DFT results

compound; symmetry; case; method; result
WNiRh; Amm2, orthorhombic; superlattice with 1/1 periodicity; DFT (r2SCAN); "theoretical density 14.30 g cm⁻³; nearest-neighbor distance averaged over all atoms 2.618 Å; a-axis length 4.261 Å; b lattice parameter 2.709 Å; c-axis lattice parameter 13.89 Å; Rh–neighbour distance averaged over the 12 closest atoms 2.677 Å"
L10 TaIr; -; -; DFT (r2SCAN); "theoretical density 19.49 g cm⁻³; nearest-neighbor distance averaged over all atoms 2.800 Å; a-axis length 2.872 Å; c-axis lattice parameter 3.854 Å; Ta–neighbour distance averaged over the 12 closest atoms 2.824 Å"
Ga4AsPSb2; R-3m, rhombohedral; superlattice with 2/2 periodicity; DFT-PBEsol; "theoretical density 6.432 g cm⁻³; nearest-neighbor distance averaged over all atoms 2.658 Å; a-axis length 3.733 Å; c-axis lattice parameter 80.64 Å; P–neighbour distance averaged over the 6 closest atoms 2.545 Å; As–neighbour distance averaged over the 6 closest atoms 2.618 Å"
TiPtSi2; Cmcm; -; DFT (r2SCAN); "theoretical density 8.077 g cm⁻³; nearest-neighbor distance averaged over all atoms 2.425 Å; a-axis length 3.580 Å; b lattice parameter 18.07 Å; c-axis lattice parameter 3.803 Å; Ti–neighbour distance averaged over the 10 closest atoms 2.850 Å"
K2ZrTiO6; Cm, monoclinic; superlattice with 1/1 periodicity; hybrid DFT (HSE06); "theoretical density 3.888 g cm⁻³; nearest-neighbor distance averaged over all atoms 1.963 Å; a-axis length 10.64 Å; b lattice parameter 4.085 Å; c-axis lattice parameter 7.052 Å; β (conventional cell) 119.2 °"
MgAl2Se2S2; P-4, tetragonal; superlattice with 2/2 periodicity; hybrid DFT (HSE06); "theoretical density 2.996 g cm⁻³; nearest-neighbor distance averaged over all atoms 2.343 Å; a-axis length 5.656 Å; c-axis lattice parameter 10.41 Å; Se–neighbour distance averaged over the 3 closest atoms 2.450 Å; S–neighbour distance averaged over the 3 closest atoms 2.334 Å"
Zn4Ga2MgAl; C2/m, monoclinic; superlattice with 2/2 periodicity; DFT (r2SCAN); theoretical density 5.852 g cm⁻³
Pb2CdHgS3Se; R3m, rhombohedral; superlattice with 2/2 periodicity; hybrid DFT (HSE06); "theoretical density 7.776 g cm⁻³; nearest-neighbor distance averaged over all atoms 2.835 Å; a-axis length 4.095 Å; c-axis lattice parameter 79.62 Å; Cd–neighbour distance averaged over the 6 closest atoms 2.796 Å; Hg–neighbour distance averaged over the 6 closest atoms 2.813 Å"